Computed values

HSE12 run on Hf2Rh2Au (P4/mbm, no. 127) finished: calculated bandgap = 0.00 eV
GGA-PBEsol run on NdPdPb2 (Cmcm, no. 63) finished: formation energy = -0.43 eV/atom
PBEsol+D3(BJ) run on AuAlS2 (P42/m, no. 84) (remark: doubtful: it includes the strain energy of another functional's geometry) finished: formation energy = -0.60 eV/atom
HSE06 run on B8 AlAs finished: density of electronic states g(E) within roughly 0.4 eV on either side of the Fermi level = 0.152 states/eV per atom
vdW-DF-cx run on La2NiPtSn (Pm) (remark: doubtful: it includes the strain energy of another functional's geometry) finished: formation energy referenced to the Cmmm phases of La2Ni2Sn and La2Pt2Sn = -17.58 meV per atom
PET-OMat-S (machine-learned potential) run on Ta2VFe (P4/mmm) finished: elastic constant C44 = 67.65 GPa, νH = 0.347, vL (polycrystal) = 4.664 km/s, speed of sound (shear waves, polycrystal) = 2.257 km/s, ΘD (elastic) = 306.0 K
PET-OMat-S (machine-learned potential) run on Zn2PBr (I-42d, no. 122), P_{Br}^{0} center, 32 atoms per supercell, pure elements as reference finished: formation energy = 2.49 eV
BLYP run on YPt2Ge (P63/mmc, no. 194) finished: density of electronic states g(E) within roughly 0.4 eV on either side of the Fermi level = 0.424 states/eV per atom
r²SCAN run on Sr2Ni9Ga (Cmmm, no. 65) finished: density of electronic states g(E) within roughly 0.4 eV on either side of the Fermi level = 0.976 states/eV per atom, spin polarisation near the Fermi level = -51.77 %, largest local magnetic moment (spin contribution) = 0.615 μ_B
GGA-PBEsol run on CrAl (Pnma, no. 62), Al_{Cr}^{0} center (next to 10 Al and 4 Cr), 32-atom simulation cell, Al-rich chemical potentials (remark: doubtful) finished: formation energy = 0.62 eV
HSE06 run on Cs3BAs2(110) surface (C2/c, no. 15), d_slab = 20.2 Å finished: EA = 1.07 eV
GGA-PBEsol run on SrPbAl2O6 (Fm-3m, no. 225) finished: calculated bandgap = 0.00 eV
HSE12s run on Hf2Mo2C3(001) surface (C2/m, no. 12), d_slab = 15.6 Å finished: density of electronic states g(E) within roughly 0.2 eV on either side of the Fermi level = 0.352 states/eV per atom
vdW-DF-C09 run on YZrSe3 (P-1, no. 2), V_{Y}^{0} center, 30 atoms per supercell, pure elements as reference (remark: doubtful: it includes the strain energy of another functional's geometry) finished: formation energy = 3.57 eV
GGA-PBEsol run on Heusler HoCu2In, Mn_{Cu} center, substitution level 1/16 (remark: doubtful: the cells may be in different spin or electronic states, so their differences needn't come from the stated change) finished: density of electronic states g(E) within roughly 0.4 eV on either side of the Fermi level = 1.504 states/eV per atom, spin polarisation near the Fermi level = -70.65 %
PET-OMAD-S (machine-learned potential) run on PdTi2Ge2(100) surface (P4/mbm, no. 127), d_slab = 6.4 Å finished: surface energy σ = 1.81 J/m2
AM05 run on ZnCdSe2 (Pmn21, no. 31) finished: 50th-percentile optical transition energy = 4.624 eV
r²SCAN run on phi-AgIn2 (I4/mcm), Ca substituting for In, 1 in 16 finished: mean distance between the dopant and its 15 nearest neighbours = 3.432 Å, volumetric strain based on volume per atom = 0.783 %
r²SCAN+SOC run on La2GaTe(11-20) surface (R-3m, no. 166), d_slab = 4.3 Å (remark: doubtful) finished: density of electronic states g(E) within roughly 0.2 eV on either side of the Fermi level = 0.953 states/eV per atom
TASK run on Zn2SiO4-V (Imma, no. 74), Co_{Zn} center (site 2 of 3), substitution level 1/8 finished: net spin magnetic moment per cell = 2.986 μ_B, largest local magnetic moment (spin contribution) = 2.724 μ_B
r²SCAN run on LaHfRh2(110) surface (P4/mmm, no. 123), d_slab = 9.2 Å finished: density of electronic states g(E) within roughly 0.2 eV on either side of the Fermi level = 0.626 states/eV per atom
HLE16 run on K3Cl2I (P-3m1), (11-20) surface, 11.4 Å film finished: calculated bandgap = 4.67 eV
HSE06 run on K2PtH4(100) surface (P42/mnm, no. 136), d_slab = 8.3 Å finished: EA = 1.43 eV
r²SCANh run on stibnite Sb2S3 (Pnma), V substituting for Sb (3-fold site), 1 in 16 finished: calculated max. energy gap near EF = 1.317 eV, calculated E_LUMO − E_HOMO = 1.317 eV, net spin magnetic moment per cell = 2 μ_B, largest local magnetic moment (spin contribution) = 1.888 μ_B [measured: undoped Sb2S3 (antimonite, Pnma): band gap = 1.7 eV]